Calculated properties

wurtzite AlN with Be on 4.17% of the cation sites and Hf on 4.17% of the cation sites, stress-free, one quasi-random Al44Be2Hf2N48 cell, single domain | DFT (r2SCAN) (remark: not checked against measurements) | elastic stiffness constant C$_{11}$: 387 GPa | elastic stiffness constant C$_{12}$: 137 GPa | elastic stiffness constant C$_{13}$: 111 GPa | elastic stiffness constant C$_{33}$: 354 GPa | elastic stiffness constant C$_{44}$: 118 GPa
polar orthorhombic ZrO$_2$ (space group Pca2_1) with 6.25% of the cations replaced by La and 6.25% by Ta, (001) film at +2% biaxial strain, one quasi-random Zr28La2Ta2O64 cell, single domain, axis 1 the long one and 3 along the polarization as counted from fluorite | DFT (LDA) (remark: not checked against measurements) | elastic stiffness constant C$_{11}$: 276 GPa | elastic stiffness constant C$_{22}$: 356 GPa | elastic stiffness constant C$_{33}$: 322 GPa | elastic stiffness constant C$_{23}$: 115 GPa | elastic stiffness constant C$_{13}$: 87 GPa | elastic stiffness constant C$_{12}$: 97 GPa
Y:ZrO$_2$ (polar Pca2_1, 12.5% cation substitution, adjacent cation planes ⊥ a filled in sequence, compensating vacancies on 3.12% of O sites), stress-free, Zr28Y4O62 cell, single domain, axis 1 the long one and 3 along the polarization as counted from fluorite | hybrid DFT (HSE06) (remark: not checked against measurements; the polar phase is strongly distorted) | elastic stiffness constant C$_{11}$: 321 GPa | elastic stiffness constant C$_{22}$: 402 GPa | elastic stiffness constant C$_{33}$: 389 GPa | elastic stiffness constant C$_{23}$: 124 GPa | elastic stiffness constant C$_{13}$: 96 GPa | elastic stiffness constant C$_{12}$: 115 GPa
wurtzite-type AlN with beryllium substituted on 4.17% and silicon on 4.17% of the cation sites, stress-free, one quasi-random Al44Be2Si2N48 cell, single domain | DFT (PBEsol) (remark: not checked against measurements) | elastic stiffness constant C$_{11}$: 380 GPa | elastic stiffness constant C$_{12}$: 135 GPa | elastic stiffness constant C$_{13}$: 106 GPa | elastic stiffness constant C$_{33}$: 356 GPa | elastic stiffness constant C$_{44}$: 112 GPa
wurtzite GaN with Mg on 8.33% of the cation sites and Si on 8.33% of the cation sites, (0001) film at 0% biaxial strain, one quasi-random Ga40Mg4Si4N48 cell, single domain | DFT (LDA) (remark: not checked against measurements) | elastic stiffness constant C$_{11}$: 353 GPa | elastic stiffness constant C$_{12}$: 135 GPa | elastic stiffness constant C$_{13}$: 101 GPa | elastic stiffness constant C$_{33}$: 384 GPa | elastic stiffness constant C$_{44}$: 93 GPa
wurtzite GaN with Sc on 41.7% of the cation sites, (0001) film at -3% biaxial strain, one quasi-random Ga28Sc20N48 cell, single domain | DFT (r2SCAN) (remark: not checked against measurements) | elastic stiffness constant C$_{11}$: 296 GPa | elastic stiffness constant C$_{12}$: 156 GPa | elastic stiffness constant C$_{13}$: 133 GPa | elastic stiffness constant C$_{33}$: 284 GPa | elastic stiffness constant C$_{44}$: 58 GPa
w-AlN:Lu with Lu at 16.7% of cation sites, (0001) film at +1% biaxial strain, one quasi-random Al40Lu8N48 cell, single domain | DFT (LDA) (remark: not checked against measurements) | elastic stiffness constant C$_{11}$: 318 GPa | elastic stiffness constant C$_{12}$: 137 GPa | elastic stiffness constant C$_{13}$: 125 GPa | elastic stiffness constant C$_{33}$: 254 GPa | elastic stiffness constant C$_{44}$: 105 GPa
wurtzite Al0.67Sc0.33N with C on 4.17% of the anion sites and O on 4.17% of the anion sites, stress-free, one quasi-random Al32Sc16C2N44O2 cell, single domain | hybrid DFT (HSE06) (remark: not checked against measurements) | elastic stiffness constant C$_{11}$: 313 GPa | elastic stiffness constant C$_{12}$: 154 GPa | elastic stiffness constant C$_{13}$: 130 GPa | elastic stiffness constant C$_{33}$: 208 GPa | elastic stiffness constant C$_{44}$: 107 GPa
wurtzite AlN with Ca on 16.7% of the cation sites and Ti on 16.7% of the cation sites, (0001) film at +3% biaxial strain, one quasi-random Al32Ca8Ti8N48 cell, single domain | r2SCAN+rVV10 (remark: not checked against measurements) | elastic stiffness constant C$_{11}$: 257 GPa | elastic stiffness constant C$_{12}$: 109 GPa | elastic stiffness constant C$_{13}$: 107 GPa | elastic stiffness constant C$_{33}$: 186 GPa | elastic stiffness constant C$_{44}$: 99 GPa
w-Ga$_{0.75}$Sc$_{0.25}$N:Gd with Gd at 16.7% of cation sites, stress-free, one quasi-random Ga28Sc12Gd8N48 cell, single domain | DFT (LDA) (remark: not checked against measurements) | elastic stiffness constant C$_{11}$: 242 GPa | elastic stiffness constant C$_{12}$: 140 GPa | elastic stiffness constant C$_{13}$: 125 GPa | elastic stiffness constant C$_{33}$: 193 GPa | elastic stiffness constant C$_{44}$: 67 GPa
polar orthorhombic Hf$_{0.5}$Zr$_{0.5}$O$_2$ whose cation sites are 6.25% Y and 3.12% Ce, with 1.56% of the O sites vacant to compensate, stress-free, one quasi-random Zr15Hf14Y2CeO63 cell, single domain, axis 1 the long one and 3 along the polarization as counted from fluorite | DFT (LDA) (remark: not checked against measurements) | elastic stiffness constant C$_{11}$: 388 GPa | elastic stiffness constant C$_{22}$: 388 GPa | elastic stiffness constant C$_{33}$: 381 GPa | elastic stiffness constant C$_{23}$: 134 GPa | elastic stiffness constant C$_{13}$: 136 GPa | elastic stiffness constant C$_{12}$: 164 GPa
w-Al$_{0.67}$Sc$_{0.33}$N:Ga with Ga at 16.7% of cation sites, (0001) film at -2% biaxial strain, one quasi-random Al24Sc16Ga8N48 cell, single domain | DFT (PBEsol) (remark: not checked against measurements) | elastic stiffness constant C$_{11}$: 305 GPa | elastic stiffness constant C$_{12}$: 158 GPa | elastic stiffness constant C$_{13}$: 133 GPa | elastic stiffness constant C$_{33}$: 252 GPa | elastic stiffness constant C$_{44}$: 76 GPa
w-GaN:Sc with Sc at 25% of cation sites, (0001) film at +3% biaxial strain, one quasi-random Ga36Sc12N48 cell, single domain | r2SCAN+rVV10 (remark: not checked against measurements) | elastic stiffness constant C$_{11}$: 268 GPa | elastic stiffness constant C$_{12}$: 113 GPa | elastic stiffness constant C$_{13}$: 108 GPa | elastic stiffness constant C$_{33}$: 210 GPa | elastic stiffness constant C$_{44}$: 93 GPa
Pr-doped polar orthorhombic ZrO$_2$ (Pca2₁) with Pr on 6.25% of cation sites and charge-compensating vacancies on 1.56% of O sites, stress-free, one quasi-random Zr30Pr2O63 cell, single domain, axis 1 the long one and 3 along the polarization as counted from fluorite | DFT (r2SCAN) (remark: not checked against measurements) | elastic stiffness constant C$_{11}$: 323 GPa | elastic stiffness constant C$_{22}$: 357 GPa | elastic stiffness constant C$_{33}$: 357 GPa | elastic stiffness constant C$_{23}$: 119 GPa | elastic stiffness constant C$_{13}$: 99 GPa | elastic stiffness constant C$_{12}$: 126 GPa
Ba-doped polar orthorhombic ZrO$_2$ (Pca2₁) with Ba on 3.12% of cation sites and charge-compensating vacancies on 1.56% of O sites, (111) film at +2% biaxial strain, one quasi-random Zr31BaO63 cell, single domain, axis 1 the long one and 3 along the polarization as counted from fluorite | r2SCAN+rVV10 (remark: not checked against measurements) | elastic stiffness constant C$_{11}$: 283 GPa | elastic stiffness constant C$_{22}$: 337 GPa | elastic stiffness constant C$_{33}$: 344 GPa | elastic stiffness constant C$_{23}$: 105 GPa | elastic stiffness constant C$_{13}$: 76 GPa | elastic stiffness constant C$_{12}$: 98 GPa
wz-Al$_{0.75}$Sc$_{0.25}$N containing compensating V$_{cation}$ (4.17% of cation sites) and V_N (4.17% of N sites), stress-free, one quasi-random Al34Sc12N46 cell, single domain | DFT (LDA) | elastic stiffness constant C$_{11}$: 285 GPa | elastic stiffness constant C$_{12}$: 148 GPa | elastic stiffness constant C$_{13}$: 115 GPa | elastic stiffness constant C$_{33}$: 160 GPa | elastic stiffness constant C$_{44}$: 96 GPa